First-principles data

* AsIn6P4Sb (space group C222, orthorhombic): GFN1-xTB (tight binding) isotropic aggregate V_S 1.746 km/s, elastic-constant Debye temperature T_D 193.6 K
* Co4Fe2Ge3Si (space group Pmm2, orthorhombic): MACE-MPA-0 (machine-learned potential) isotropic aggregate V_S 2.940 km/s, elastic-constant Debye temperature T_D 421.2 K